Calculated properties

Calculations on Co₈InGeAl₆ (Fmmm, #69) with optPBE-vdW yield a density of states within about 0.4 eV of the Fermi level of 0.565 states/eV per atom, a spin polarisation near the Fermi level of 16.09 % and a largest spin moment on one atom of 0.324 μB.
Calculations on Zr7C3N4 (R-3m) (-1.5% uniaxial strain along [11-20]) with PBEsol yield a density of states within about 0.4 eV of the Fermi level of 0.266 states/eV per atom, an energy relative to the unstrained cell of 3.791 meV/atom and a uniaxial stress, positive in tension of -6.468 GPa.
Calculations on URh₂Ge₂ (Fmmm, #69) with HSE06 yield a density of states within about 0.4 eV of the Fermi level of 0.436 states/eV per atom and a largest spin moment on one atom of 2.625 μB.
With r2SCAN, we obtain for RhAgP2O8 (C2/m) (+3% biaxial strain in the (001) plane) (remark: doubtful) a density of states within about 0.4 eV of the Fermi level of 0.443 states/eV per atom and an energy relative to the unstrained cell of 11.17 meV/atom.
With r2SCAN+D3(BJ), we obtain for Sb3Ga3N5As (P3m1) (+1% biaxial strain in the (0001) plane) a density of states within about 0.4 eV of the Fermi level of 0.212 states/eV per atom, an energy relative to the unstrained cell of 2.400 meV/atom and a mean in-plane stress, positive in tension of 2.434 GPa.
With SOGGA, we obtain for V₆Cr₅Al (Immm, #71) a density of states within about 0.4 eV of the Fermi level of 0.943 states/eV per atom.
With r2SCAN-L, we obtain for W5Mo7 (P2/m) (+2% biaxial strain in the (001) plane, other dimensions held) (remark: doubtful) a density of states within about 0.4 eV of the Fermi level of 0.558 states/eV per atom.
With r2SCAN, we obtain for Rh₆CoNiAl₈ (I4/mmm, #139) (ε_biax = +3% in the (001) plane, all other strains zero) a density of states within about 0.4 eV of the Fermi level of 0.385 states/eV per atom, an energy relative to the unstrained cell of 31.80 meV/atom and a mean in-plane stress, positive in tension of 12.35 GPa.
With r2SCAN+rVV10, we obtain for BaCa₃Rh₆Cu₂ (R3m, #160) (with the lattice vectors of BaCa₃Pt₆Cu₂) a density of states within about 0.4 eV of the Fermi level of 0.862 states/eV per atom.
With r2SCAN, we obtain for Ba₆Sr₅CaMg₄ (C2/m, #12) (biaxially strained by +2% in the (010) plane) a density of states within about 0.4 eV of the Fermi level of 1.207 states/eV per atom and a mean in-plane stress, positive in tension of 0.338 GPa.
With revTPSS, we obtain for W₃GaC₂ (P6₃/mmc, #194) a density of states within about 0.4 eV of the Fermi level of 0.612 states/eV per atom.
With MS2, we obtain for CsCl-type RhMn (remark: not the ground state; doubtful: the cell's symmetry or starting geometry may have kept it from a lower structure) a density of states within about 0.4 eV of the Fermi level of 1.021 states/eV per atom and a largest spin moment on one atom of 3.730 μB. Measurements on RhMn (tetragonal CuAu (L1_0) type, P4/mmm) find an ordered moment of 2.3 μB (for Mn, 77 K, neutron diffraction).
Calculations on CoNiV₂Sb₄ (P3̄m1, #164) with GAM yield a density of states within about 0.4 eV of the Fermi level of 0.802 states/eV per atom.
With PBEsol, we obtain for Ti₃Ni₅Al₄ (Pmm2, #25) a density of states within about 0.4 eV of the Fermi level of 0.784 states/eV per atom.
With rVV10, we obtain for VSn₄S₁₀ (P3̄m1, #164) a density of states within about 0.4 eV of the Fermi level of 0.225 states/eV per atom, a spin polarisation near the Fermi level of 79.65 % and a largest spin moment on one atom of 1.288 μB.
With WC, we obtain for BaSrIrO₄ (Cmcm, #63) (remark: doubtful: the cells may be in different spin or electronic states, so their differences needn't come from the stated change) a density of states within about 0.4 eV of the Fermi level of 0.468 states/eV per atom.
With PBEsol, we obtain for ZrCoSi (Pnma) (-1.5% biaxial strain in the (100) plane) a density of states within about 0.4 eV of the Fermi level of 0.693 states/eV per atom, an energy relative to the unstrained cell of 7.353 meV/atom and a mean in-plane stress, positive in tension of -5.524 GPa.
With HSE06, we obtain for V₃WSi₂C₆ (P3m1, #156) a density of states within about 0.4 eV of the Fermi level of 0.303 states/eV per atom.
Calculations on Co₆NiTa₂V₂ (P3m1, #156) with PBEsol yield a density of states within about 0.4 eV of the Fermi level of 0.928 states/eV per atom.
With HLE17, we obtain for CaZn₇O₁₂ (Im3̄, #204) a density of states within about 0.4 eV of the Fermi level of 1.044 states/eV per atom.
Calculations on MnRh₂Cd₄ (P4/mmm, #123) with optB88-vdW yield a density of states within about 0.4 eV of the Fermi level of 0.562 states/eV per atom and a largest spin moment on one atom of 3.775 μB.
Calculations on Cu₃Mo₁₃ (Amm2, #38) (+0.75% [100]/[001] shear strain) with optPBE-vdW yield a density of states within about 0.4 eV of the Fermi level of 0.825 states/eV per atom.
Calculations on Zr₃Pd₂Si₃ (Cmcm, #63) (with the lattice vectors of Zr₃Co₂Si₃) with PBEsol yield a density of states within about 0.4 eV of the Fermi level of 0.412 states/eV per atom.
With HSE12s+SOC, we obtain for Sc₆AsP₂Sb₃ (C2/m, #12) (ε_biax = -1.5% in the (010) plane, all other strains zero) a density of states within about 0.4 eV of the Fermi level of 0.150 states/eV per atom.